HSE06 run on monoclinic Rb2MoO2S2 (space group C2/c, #15) finished: volume = 27.0 Å³/atom
r2SCAN+SOC run on tetragonal LaRhGe (space group I4_1md, #109), (110) face, t_film = 7.6 Å finished: density of states within about 0.2 eV of the Fermi level = 0.625 states/eV per atom
HSE06 run on wolframite-type InVO4 (space group P2/c, #13), substitutional Br impurity at the O site (2-fold site), site fraction 1/16 finished: calculated widest gap near the Fermi level = 2.663 eV, calculated gap between filled and empty levels = 2.663 eV, net spin moment of the cell = 1 μB, largest spin moment on one atom = 0.819 μB
HSE06 run on SnGe6Se3Te4 (space group Cm), neutral Ge-on-Se antisite (site 1 of 3), 56-atom cell finished: calculated widest gap near the Fermi level = 0.228 eV, calculated gap between filled and empty levels = 0.000 eV
PBEsol run on triclinic Co3NiPt4 (space group P1, #1) finished: mean distance from Co to its 12 nearest neighbours = 2.624 Å
HSE06 run on monoclinic In8P3AsSb4 (space group Pm, #6), neutral As antisite on the Sb site (site 1 of 4), supercell of 32 atoms finished: calculated gap between filled and empty levels = 0.016 eV
r²SCAN run on monoclinic Ga6NAs4Sb (space group Cm, #8), neutral As vacancy defect (site 2 of 4), supercell of 36 atoms finished: mean outward shift of the defect site's first shell of neighbours = -0.425 Å, largest shift of a host atom = 1.291 Å
r2SCAN+rVV10 run on trigonal Mg2CoBr6 (space group P-31m, #162), sheet, 2 monolayers finished: mean electron mass = 3.12 m_e
r²SCAN run on trigonal TiNbAlC (space group P-3m1, #164), substitutional Ta impurity at the Ti site, site fraction 1/8 finished: density of states within about 0.4 eV of the Fermi level = 0.316 states/eV per atom
HSE06 run on orthorhombic ScVO3 (space group Pnma, #62) (remark: doubtful: it includes the strain energy of another functional's geometry) finished: energy of formation = -3.23 eV/atom
MGGAC run on CrPS3Te, substitutional Zn impurity at the Cr site in a sheet, site fraction 1/6 finished: ionization energy = 6.43 eV
r²SCAN run on Ru2PtCuAl2 (space group Cmmm), neutral Al vacancy, 24-atom cell finished: mean outward shift of the defect site's first shell of neighbours = -0.030 Å, largest shift of a host atom = 0.136 Å
r2SCAN+SOC run on tetragonal Hf2Ti4In2C (space group I4/mmm, #139) finished: density of states within about 0.2 eV of the Fermi level = 0.900 states/eV per atom
HSE06 run on BaMgAsH (space group P3m1), (11-20) surface, 6.8 Å film finished: calculated band gap = 2.28 eV
EAM (force field) run on orthorhombic Pt3Ag7 (space group Pmm2, #25) finished: volume = 16.1 Å³/atom
PBEsol run on tetragonal YFeB (space group P4/nmm, #129), neutral B vacancy defect, 24-site supercell, all Δμ = 0 relative to the elemental phases finished: defect formation energy = 2.40 eV
WC run on trigonal Ba2NH (space group P-3m1, #164), (11-20) face, t_film = 3.9 Å finished: electron affinity = 0.91 eV
HSE06 run on hexagonal YRh6Si4 (space group P-6m2, #187) finished: density of states within about 0.4 eV of the Fermi level = 0.272 states/eV per atom
WC run on monoclinic TiAg2Cu3Al4 (space group Cm, #8), (010) face, t_film = 6.2 Å (remark: doubtful: it includes the strain energy of another functional's geometry) finished: surface energy = 1.37 J/m2
r2SCAN+SOC run on rhombohedral Ba2PdGe (space group R3m, #160), (11-20) face, t_film = 9.0 Å finished: work function = 2.59 eV
PBEsol run on Ni3Sn (space group P63/mmc), Sb substituting for Sn, 1 in 6 finished: substitution energy = 0.15 eV
rVV10 run on orthorhombic Li2O (space group Pnma, #62), substitutional Ir impurity at the Li site (3-fold site), 12.5% Ir doping finished: calculated gap between filled and empty levels = 0.000 eV
SOGGA11 run on triclinic La2Cu2P3 (space group P-1, #2), substitutional Sb impurity at the P site (8-fold site), site fraction 1/12 (remark: doubtful: it includes the strain energy of another functional's geometry) finished: substitution energy = 0.73 eV
MACE-MPA-0 (machine-learned potential) run on ZrPtSe2Te2 (space group P3m1), Sb substituting for Se (next to 3 Zr), 1 in 8 (remark: doubtful: it includes the strain energy of another functional's geometry) finished: substitution energy = 1.97 eV